Calculated properties

optB88-vdW run on K₃Cu₃P₂ in R3̄m, Cu_P⁰ center, 32-atom host supercell, chemical potentials taken from the elemental phases (remark: doubtful: it includes the strain energy of another functional's geometry) finished: E_form = 3.3 eV
DFT-PBEsol run on IrNi₅CuAu in Immm finished: mean bond length at the Au site for 12-fold coordination = 2.561 Å
DFT-HSE06 run on Sc₄TiIr₅(101) surface in P4/mmm, 12.2 Å thin film finished: electronic DOS in a window of about ±0.2 eV centered on the Fermi energy = 0.398 states/eV per atom
DFT-HSE06 run on Al₆N₄PSb in Cm, V_N⁰ center (site 3 of 4), 24-atom host supercell, chemical potentials taken from the elemental phases (remark: doubtful: it includes the strain energy of another functional's geometry) finished: E_form = 2.6 eV
DFT-HSE06 run on Mg₂NiGa₃(010) surface in Cmcm, 12.7 Å thin film finished: calculated band gap = 0.0 eV
PET-MAD-S 1.6 (machine-learned potential) run on Ba2SbH in P4/nmm finished: volume = 32 Å³/atom
DFT-r2SCAN run on Au₂Cu₂SnSb in I4mm finished: volume = 18 Å³/atom
optPBE-vdW run on CeCoGe3 in I4mm, (100) surface, 10.6 Å film (remark: doubtful) finished: electronic DOS in a window of about ±0.2 eV centered on the Fermi energy = 1.511 states/eV per atom
DFT-r2SCAN run on Ni6InSb in P4/mmm, Fe substituting for Ni (next to 4 In and 8 Ni), 1 in 24 finished: electronic DOS in a window of about ±0.4 eV centered on the Fermi energy = 0.640 states/eV per atom, degree of spin polarisation around EF = -14.91 %, net magnetic moment of the simulation cell (spin only) = 4.028 μB, maximum local spin moment = 3.083 μB
PBEsol+SOC run on CoPt3Ni2 in C2/m, (100) surface, 12.9 Å film (remark: doubtful: it includes the strain energy of another functional's geometry) finished: surface energy = 1.9 J/m^2
SevenNet-0 (machine-learned potential) run on LiCu2Ag2Zn4 in Immm finished: K0 = 80 GPa
DFT-PBEsol run on MgZr12Al3 in P4/mmm, Pb substituting for Al (site 2 of 2), 1 in 6 finished: electronic DOS in a window of about ±0.4 eV centered on the Fermi energy = 0.927 states/eV per atom
DFT-r2SCAN run on RhAgP₂O₈ in P1̄, Pᵢ⁰ center, 36 atoms per supercell (remark: doubtful) finished: electronic DOS in a window of about ±0.4 eV centered on the Fermi energy = 0.286 states/eV per atom, degree of spin polarisation around EF = -24.47 %, net magnetic moment of the simulation cell (spin only) = 0.964 μB, maximum local spin moment = 0.385 μB
DFT-PBEsol run on HgIn₂PbCl₄ in C2/m (remark: doubtful: it relaxed to a cell whose proportions differ from the given one's by over 8%) finished: lowest optical-branch frequency at the BZ center (negative for an imaginary mode) = 18.70 cm-1
LAK run on ScIrSn in P4/nmm, Zr_Sc center, 1 in every 8 substituted (remark: doubtful: the average over energy may be far from the value at the Fermi level itself, and can even change the other way) finished: electronic DOS in a window of about ±0.4 eV centered on the Fermi energy = 0.353 states/eV per atom
B1WC run on potassium germyl (KGeH₃) in Pm, Sb_Ge center, 1 in every 6 substituted finished: calculated maximum gap around the Fermi energy = 1.895 eV, calculated E_gap (HOMO-LUMO) = 1.038 eV, net magnetic moment of the simulation cell (spin only) = 1 μB, maximum local spin moment = 0.228 μB
DFT-PBEsol run on Mn₃Ge in P6₃/mmc finished: lattice constant a = 5.085 Å, cell parameter along the c axis = 4.104 Å [observed: a = 5.347 Å (D0_19, composition Mn3.4Ge)]
DFT-PBEsol run on LaRhPdGa₂ in I4̄m2 finished: electronic DOS in a window of about ±0.4 eV centered on the Fermi energy = 0.605 states/eV per atom
DFT-HSE06 run on Mo₅Cr₄ in I4/mmm, V_Mo⁰ center (8-fold site), 27 atoms per supercell finished: electronic DOS in a window of about ±0.4 eV centered on the Fermi energy = 0.552 states/eV per atom
DFT-r2SCAN run on Ti₃Ir₂NiIn₂Al in Amm2 finished: lattice constant a = 3.069 Å, b lattice parameter = 12.69 Å, cell parameter along the c axis = 7.346 Å, volumetric mass density = 9.787 g/cm³, mean nearest-neighbor separation = 2.560 Å, shortest interatomic distance = 2.357 Å
DFT-r2SCAN run on La₂IrPd in P4/mmm, Co_Ir center, 1 in every 8 substituted finished: lattice constant a = 3.604 Å, cell parameter along the c axis = 7.322 Å, average distance from the impurity site to the 8 nearest atoms = 3.072 Å, atomic volume change ΔΩ/Ω0 = -0.415 %
DFT-r2SCAN run on trinickel silicide (Ni₃Si) in I4/mmm finished: electronic DOS in a window of about ±0.4 eV centered on the Fermi energy = 0.918 states/eV per atom
DFT-r2SCAN run on titanium dibromide (TiBr₂) in C2/m, V_Br⁰ center (site 2 of 2), titanium-rich, 36 atoms/cell (remark: doubtful: it includes the strain energy of another functional's geometry) finished: E_form = 0.7 eV
WC run on Pd₃AgHg₃ in C2/m (remark: doubtful: it includes the strain energy of another functional's geometry) finished: ΔEf = -0.4 eV per atom